DFT results

Q: What does r2SCAN give for Sc2PdSi3 (Cm)?
A: The mean interband ε2 from 800 to 2500 nm is 48.

Q: What does r2SCAN give for Zr4Cu3 (I4/mmm)?
A: The mean interband ε2 from 800 to 2500 nm is 37.

Task: estimate the r2SCAN result for Ag2Sn3Se6 (C2/m).
Answer: mean interband ε2 from 800 to 2500 nm 6.5

Q: What does r2SCAN give for Sc3NiAl3Ge2 (P-62m)?
A: The mean interband ε2 from 800 to 2500 nm is 18.

Q: What does r2SCAN give for LaPtAlSi2 (I4mm)?
A: The mean interband ε2 from 800 to 2500 nm is 25.

Task: estimate the r²SCAN+rVV10 result for SrCaSn2P2 (P4mm).
Answer: mean interband ε2 from 800 to 2500 nm 5.4

Task: estimate the r2SCAN result for Sr2GaSn3 (Cm).
Answer: mean interband ε2 from 800 to 2500 nm 24

Task: estimate the r2SCAN result for MgRu5Si4 (P4/mmm).
Answer: mean interband ε2 from 800 to 2500 nm 19